Calculated properties

| crystal | symmetry | system | method | remark | result |
|---|---|---|---|---|---|
| polar orthorhombic (Pca2_1) HfO2, Gd on 3.12% of cation sites, Sc on 3.12% of cation sites, compensating O vacancies on 1.56% of O sites | - | fully relaxed at zero stress, one Hf30GdScO63 special quasirandom structure, uniform switching path that exchanges the polar and spacer layers | r²SCAN+rVV10 | - | mean anion travel with respect to the cation sublattice 0.552 angstrom; mean effective charge of an anion over its switching displacement -1.94 e |
| interstitial H in amorphous In-Ga oxide (In:Ga = 1:2) | - | 180-atom sample no. 8, Fermi level at the conduction band minimum, against ½H2 | HSE06 | a learned potential made the glass; not checked against measurements; includes a lasting rearrangement of the glass | E_form at the most stable site (OH beside 2 trapped e⁻, q = -1) -0.10 eV |
| gas-phase dissociative electron attachment e⁻ + AlMe2(NiPr2) → AlMe2⁻ + NiPr2 | - | - | PBE0-D3(BJ)//ωB97X-D3(BJ) | not checked against measurements | thermodynamic threshold (T = 0 K) 2.99 eV |
| ligand-exchange reaction [Ag(H2O)4]⁺ + C2H8N2 → [Ag(C2H8N2)(H2O)2]⁺ + 2 H2O in aqueous solution | - | ligand, in any protonation state: ethylenediamine | r²SCAN-D4/SMD//B3LYP-D4 with 12 explicit outer waters | the same calculation in ωB97M-V/SMD missed its lab check; the method's mean absolute error on like measurements is 1.9 log units; a structure keeps a stray imaginary mode | log₁₀ K_bind (25 °C) 4.1 |
| 5-layer stack of WS2 in AbA BcB CaC AcA CbC stacking | - | stacking notation starts at the bottom, capitals mark anions | r²SCAN+rVV10 | not checked against measurements | conduction band minimum at K relative to the top vacuum level -4.151 eV; layer 1 contribution to the CBM (layers counted from the bottom) 100 %; layer 2 contribution to the CBM (layers counted from the bottom) 0.00 %; layer 3 contribution to the CBM (layers counted from the bottom) 0.00 %; layer 4 contribution to the CBM (layers counted from the bottom) 0.00 %; layer 5 contribution to the CBM (layers counted from the bottom) 0.00 % |
| elementary step RhCl(PF3)2* + B* → Rh(PF3)2* + BCl* on Rh(211) | - | - | rev-vdW-DF2 | the barrier may be far too high, as the path may not begin at the reactant's lowest pose; the path may not begin at the reactant's pose | length of the breaking Rh-Cl bond in the transition state 2.58 angstrom; Cl-B separation at the saddle point for the nascent bond 2.41 angstrom; rigid-slab imaginary frequency at the first-order saddle point, given as a positive number 27 1/cm; net adsorbate charge at the transition state from Bader analysis 0.04 e; ZPVE correction to the forward barrier height 0.00 eV |
| gas-phase dissociative electron attachment e⁻ + SiMe(CF3) → SiMe + CF3⁻ | - | - | ωB97M-V//ωB97X-D3(BJ) | not checked against measurements | thermodynamic threshold (T = 0 K) 1.43 eV |
| a-Si3N4 slab terminated by NH2 (4.3 nm⁻²) and NH (4.3 nm⁻²) | - | inhibitor layer of benzotriazole (bound by benzotriazole + NH2* → C6H4N3* + NH3), slab cell with a surface area of 1.16 nm² | HSE06-D3(BJ)//r²SCAN+rVV10 | r2SCAN+rVV10 missed its lab check on layers' densities and losses; one patch of a glass that a learned potential made; the slab has a lower form | ΔE per molecule added, θ = 0 → 0.9 nm⁻² -0.56 eV; ΔE per molecule added, θ = 0.9 → 1.7 nm⁻² -0.47 eV; ΔE per molecule added, θ = 1.7 → 2.6 nm⁻² -0.24 eV; ΔE per molecule added, θ = 2.6 → 3.4 nm⁻² -0.10 eV; ΔE per molecule added, θ = 3.4 → 4.3 nm⁻² 0.53 eV |
| F/a-Al2O3 at 7.2 F atoms nm⁻² | - | Cl atom (bonded to B, and to Al of the surface; Cl-B 1.88 Å, Cl-surface Al 2.59 Å) of intact adsorbed BCl3, adsorption density 0.90 nm⁻² | r²SCAN+rVV10 | one small patch, and a learned potential made the glass; the surface is metastable, as it has a lower form; partly dissociated, with a bond stretched by over 18%; at best metastable, as a reacted form is lower; a bond of the surface opens | z − z(top heavy atom of the adsorbate-free surface) 2.0 angstrom |
| bare Ru(0001) | - | ordered monolayer of the thiol C11H25NS (R-SH → RS* + ½ H2, R = 11-aminoundecyl), 5.29 molecules per nm², 1 per cell | optB88-vdW on rev-vdW-DF2 geometries | this kind of calculation missed its lab check; such changes were mostly too negative; noisy by about 0.05 eV | change in work function after coating (Δφ) -2.62 eV |
| the 180° domain wall on (010) in polar orthorhombic (Pca21) ZrO2 | - | with the tetragonal pattern reversed and the polar layers in register, which is locally Pbca, strained across the polar axis by -1.5% along a and 0% along b | r²SCAN+rVV10 | - | average zirconium bond length within a domain 2.153 angstrom; average bond length of Zr at the domain wall 2.151 angstrom; avg. Zr bond length, DW migration TS 2.191 angstrom |
| cobalt disilicide | Fm-3m, #225 | suspended (100)-oriented film, 0.71 nm in thickness,, ordered array of 7.1 fluorine adatoms per nm² on the upper face of 5 atomic layers ending in silicon on both sides | PBEsol on rescaled r²SCAN geometries | this method missed its lab check on elements' work functions | work function Φ averaged over both faces 5.40 eV |
| gaseous Sn(OAc)2⁺ | - | doublet, cation of: bis(acetato)tin | ωB97X-D3(BJ) | - | net Hirshfeld charge on the Sn atom 0.89 e; Hirshfeld charge on each acetato ligand 0.06 e; spin population (Hirshfeld) of the tin atom 0.62; Hirshfeld spin population on each acetato ligand 0.19 |
| rutile-phase TiO2 containing 1 In in place of Ti and 1 Cl in place of O per 8 formula units | - | lowest-energy configuration in the search, zero-stress geometry, symmetry Cm, a ≤ b along the parent rutile axes | LDA | not checked against measurements; undoped rutile TiO2 comes out much too soft; includes local shifts around the defects | polar displacement parallel to a averaged over titanium sites 0.083 angstrom; average b-axis polar displacement of titanium atoms 0.064 angstrom; mean Ti polar displacement along the c axis 0.000 angstrom |
| amorphous 5:1:3 indium-gallium-zinc oxide | - | O atom (bonded to 2 In and 2 Zn; 3.83 Å from the defect) at interstitial H (charge +1; as a hydroxyl; nearest metals Zn at 2.3 Å, In at 2.6 Å, In at 2.7 Å, In at 2.8 Å and In at 2.9 Å) | r2SCAN | not checked against measurements; a learned potential made the glass; without the cell's charged background, about 0.2 eV higher per unit of positive charge; with the core hole its sign may differ | initial-state O 1s core-level shift (CLS) from the mean O binding energy in the defect-free film 0.20 eV; initial-state O 1s core-level shift (CLS) from the same atom's binding energy in the pristine structure -0.07 eV |
| conversion of adsorbed NbBr5 and adsorbed SiI3 into adsorbed NbBr4 and adsorbed SiBrI3 on Si-terminated NbSi2(10-12) | - | - | optB88-vdW//rev-vdW-DF2 | this method puts whole depositions too far uphill | ΔE_rxn (species adsorbed separately) 0.54 eV |
| V_O in amorphous In-Ga-Zn-O (In:Ga:Zn = 2:1:3 at. ratio) | - | averaged across samples | HISS + transition-state theory with r²SCAN prefactors | a learned potential made the glass; not checked against measurements | log10 diffusion coefficient (cm²/s) of the defect with charge +2 at T = 100 °C -22.4; log10 diffusion coefficient (cm²/s) of the defect with charge +2 at T = 200 °C -17.9; log10 diffusion coefficient (cm²/s) of the defect with charge +2 at T = 300 °C -15.0; log10 diffusion coefficient (cm²/s) of the defect with charge +2 at T = 400 °C -12.9 |
| rock salt-type AlN:Ca,Hf (4.17% Ca, 4.17% Hf, relative to all cations) | - | relaxed lattice parameters and positions (zero stress), one Al44Ca2Hf2N48 SQS, no configurational averaging | HSE06 on r²SCAN+rVV10 geometries | the same calculation in r2SCAN+rVV10 missed its lab check | energy difference from the wurtzite phase, E − E_wurtzite 289.0 meV per formula unit |
| an O vacancy with added 2 F near the interface of amorphous Al2O3 on bixbyite In2O3(001) | - | 4.7 Å into the bixbyite In2O3 from interface 1 | r2SCAN | one site in one model; shallow levels aren't counted | energetically favoured charge state throughout the energy gap of In2O3 in the bixbyite structure 0.00 e |
| amorphous In-Ga-Zn oxide (In:Ga:Zn = 2:3:1) | - | O atom (bonded to 1 In and 2 Ga at 1.81 to 2.12 Å), defect-free, quenched sample 1 | r2SCAN | such values missed their lab check; a learned potential made the glass | C_Q (e²qQ/h) of ¹⁷O 5.00 MHz; EFG asymmetry parameter η 0.55 |
| P-doped wurtzite GaN (4.17% anion substitution) | - | variable-cell relaxation to zero stress, Ga48P2N46 supercell | PBEsol | not checked against measurements | static relative permittivity εr normal to c at constant strain 10.49; c-axis static dielectric constant, strain-clamped 11.75 |
| OH-terminated m-HfO2(-111) (terminal OH: 2.3 nm⁻², bridging OH: 2.3 nm⁻²) | - | surface Hf atom (bonded to 6 O, and to N of the adsorbate; 1.8 Å below the adsorbate-free surface's top heavy atom; one of 2 alike) beside the adsorbed product of the step O-H* + Hf(NEtMe)4 → O-Hf(NEtMe)3* + HNEtMe, adsorption density 0.76 nm⁻² | r²SCAN ΔSCF on r²SCAN+rVV10 geometries | its lab check passed, but had no case like this; its calibration, in a metal, may not carry over; the product may have lower forms; less sure for a transition metal in a compound | Hf 4f7/2 core ionization energy (relative to the vacuum level of the surface with no adsorbate, calibrated using one experimental peak) 21.28 eV |
| gaseous Al(vinyl)3⁺ | - | doublet, cation of: trivinylaluminium | ωB97X-D3(BJ) | - | E_ZPE 3.386 eV |
| TiI4(g) + 4 SiH2Cl2(g) → TiSi2(s) + 2 SiCl2(g) + 4 HCl(g) + 4 HI(g) | - | - | r²SCAN+rVV10//rev-vdW-DF2 | this method missed its lab check, putting depositions too far uphill | electronic contribution to the reaction energy 9.56 eV; Gibbs free energy of reaction at 200 °C and 1 bar partial pressure of each gas 6.10 eV; Gibbs free energy of reaction at 300 °C and 1 bar partial pressure of each gas 5.46 eV; Gibbs free energy of reaction at 400 °C and 1 bar partial pressure of each gas 4.81 eV |
| amorphous oxide of In and Ga in the atomic ratio 1:1 | - | Ga atom (with a share of the trapped electrons; neighbours O at 1.89, 1.93 and 1.96 Å; nearest metal In at 2.77 Å; 1.69 Å from the defect) at an O vacancy holding one H (charge -1; as H on metal; the missing O was bonded to 3 In and 1 Ga; nearest metals Ga at 1.7 Å, In at 1.8 Å, In at 2.5 Å, Ga at 3.6 Å and Ga at 3.7 Å) | HSE06 ΔSCF on r²SCAN geometries | not checked against measurements; a learned potential made the glass; metals trap two of the electrons, and in HSE06 such forms are almost never as stable as charge +1; without the cell's charged background, about 0.2 eV higher per unit of positive charge | Ga 2p binding energy relative to the average for gallium in the defect-free film -0.48 eV |
| bare W(110) | - | reaction HfCp(NMe2)3 → C11H22HfN3* + H* (by C-H scission; HfCp(NMe2)3 = (cyclopentadienyl)tris(dimethylamido)hafnium) at a full inhibitor layer of (dimethylamino)trimethylsilane (bound by SiMe3(NMe2) → SiC5H14N* + ½ H2; 2.0 per nm²), 1.48 nm² cell | r²SCAN+rVV10 | not checked against measurements; the inhibitors move aside, over an unknown barrier | transition-state level, with the zero of energy at the separated reactants 0.55 eV; activation energy Ea referenced to the adsorbed state 1.23 eV; transition-state energy difference between the inhibited and uninhibited surfaces (inhibited − uninhibited, each at its best site) 3.76 eV; adsorbed-product state energy with respect to the isolated reactants -0.44 eV |
| a-InGaZnO4 cooled at a rate of 270 × 10¹² K/s | - | O atom (bonded to 2 In and 1 Ga; 3.05 Å from the defect) at interstitial H (charge +1; as a hydroxyl; nearest metals In at 2.6 Å, In at 2.7 Å, In at 2.8 Å, Ga at 2.8 Å and Zn at 2.9 Å) | HSE06 on r²SCAN geometries | such values missed their lab check; a learned potential made the glass; includes a lasting rearrangement of the glass | C_Q (e²qQ/h) of ¹⁷O 5.52 MHz |
| SiOCH model surface of methylated a-SiO2 (2.8 Si-CH3/nm², 1.4 OH/nm²) | - | reaction [C4H12NSi]* + CoCp(CO)2 → [C4H12NSi]Co(C5H5)(CO)* + CO (CoCp(CO)2 = dicarbonyl(cyclopentadienyl)cobalt) at a full inhibitor layer of bis(dimethylamino)dimethylsilane (bound by SiMe2(NMe2)2 + H* → SiC4H12N* + C2H7N; 0.7 per nm²), surface cell area 1.45 nm², p = 10 Pa | transition-state theory on optB88-vdW//r²SCAN+rVV10 | not checked against measurements; one patch of a glass that a learned potential made; the slab may have a lower form; with estimated vibrations | common logarithm of the net per-site reaction rate in s⁻¹ at 150 °C, competition from other reactions ignored -14.0; common logarithm of the net per-site reaction rate in s⁻¹ at 250 °C, competition from other reactions ignored -11.5; common logarithm of the net per-site reaction rate in s⁻¹ at 350 °C, competition from other reactions ignored -9.8 |
| the reaction SiCl* + H* → HCl* + Si* on Si-terminated Mo3Si(110) | - | - | RPBE//rev-vdW-DF2 | not checked against measurements | ΔE_rxn (species adsorbed separately) 0.84 eV |
| layered hexagonal (held flat) AlN with Mg on 8.33% of the cation sites and Si on 8.33% of the cation sites | - | stress-free, one quasi-random Al40Mg4Si4N48 cell | r2SCAN | not checked against measurements | energy difference from the wurtzite phase, E − E_wurtzite 222.0 meV per formula unit |
| Al-substituted polar orthorhombic Hf0.5Zr0.5O2 with Al on 6.25% of cation sites and 1.56% of the O sites vacant to compensate it | - | Hf15Zr15Al2O63 SQS (one configuration), (111) film, in-plane strain +1% biaxial, single domain, long axis labelled 1, polarization axis labelled 3 with its sense taken from the fluorite parent | LDA | not checked against measurements | elastic constant C44 68 GPa; elastic constant C55 58 GPa; elastic constant C66 102 GPa |
| Si(100)-2×1 surface saturated with H–Si–Si–OH dimers, all oriented the same way within a row | - | Hf atom (in Cl3Hf; bonded to 3 Cl, and to 2 O of the surface) of the adsorbed product of the step O-H* + HfCl4 → O-HfCl3* + HCl, adsorption density 0.85 nm⁻² | r²SCAN ΔSCF on r²SCAN+rVV10 geometries | not checked against measurements; the product may have lower forms; less sure, as electrons probably drifted into a level that the hole pulls down; less sure for a transition metal in a compound | Hf 4f7/2 BE shift from Hf with 4 bonded Cl neighbors in HfCl4 vapor -2.68 eV; final-state contribution to the Hf 4f7/2 core-level shift relative to Hf bonded to 4 Cl in gas-phase HfCl4 -1.41 eV |